Computed values

We ran MACE-MPA-0+D3(BJ) (machine-learned potential) on ordered In0.5Ga0.5S0.25Se0.75 in P3m1 (+1% equibiaxial strain in (0001)) and found that its mean atomic volume is 27.1 Å³ per atom.

We ran DFT-LDA on BaPbF4 in P4/nmm (remark: doubtful) and found that its hole effective mass m_h* harmonically averaged over directions is 4.200 m_e.

We ran DFT (PBEsol) on GaAlSb2 in R3m (+2% biaxial strain in the (0001) plane) (remark: without LO-TO splitting) and found that its highest optical phonon frequency at Γ is 312 cm⁻¹.

When aurous chloride in P63mc is calculated with DFT (PBE) (remark: doubtful: it relaxed to a cell whose proportions differ from the given one's by over 8%), the mean atomic volume is 24.6 Å³ per atom.

We ran PBE+D3(BJ) on ReWS2Te2 in P-6m2 and found that its E_form is -0.19 eV/atom.

We ran DFT (PBE) on hexagonal-diamond germanium in P63/mmc (-2.25% uniaxial strain parallel to [11-20]) and found that its minimum optical phonon frequency ω_min at the Γ point (imaginary modes negative) is 50.79 cm⁻¹.

When SnIn2CdSb4 in Cm is calculated with DFT-LDA (remark: doubtful), the density of states within about 0.2 eV of the Fermi energy is 0.055 states/eV per atom.

When tetragonal perovskite barium metatitanate (+0.5% uniaxial strain parallel to [100]) is calculated with DFT (r2SCAN), the strain energy is 0.201 meV atom⁻¹ and the axial stress under uniaxial loading (tensile positive) is 1.113 GPa.

We ran PET-OMat-S (machine-learned potential) on Zn5CdS6 in P3m1 (+3% equibiaxial strain in (0001)) and found that its mean atomic volume is 22.0 Å³ per atom.

When ordered Ba0.5Sr0.5ZrO3 in Amm2 is calculated with SevenNet-l3i5 (machine-learned potential) (remark: without LO-TO splitting), the highest optical phonon frequency at Γ is 723 cm⁻¹.

We ran DFT (PBEsol) on MgTiPBr in Pmm2 and found that its net magnetization is 0.47 μB/atom.

We ran DFT-LDA on RuTiLa2O6 in P4/mmm and found that its ρ is 7.392 g/cc, its mean nearest-neighbour distance is 2.076 Å, its lattice constant a is 3.916 Å, its lattice parameter c is 7.659 Å and its average distance from the Ru site to its 6 nearest neighbors is 1.957 Å.

We ran PET-OMat-S (machine-learned potential) on Al3AsSb2 in P-4m2 and found that its E_form is -0.23 eV/atom.

We ran hybrid DFT (HSE06) on a sheet of PtZr2Se6 (with the lattice vectors of HfZr2Se6) and found that its electron affinity is 4.53 eV.

When TiWS3Se in P3m1 is calculated with DFT-LDA, the mean atomic volume is 18.0 Å³ per atom.

When Ge5C in Imm2 is calculated with DFT-LDA, the density of states within about 0.2 eV of the Fermi energy is 0.067 states/eV per atom.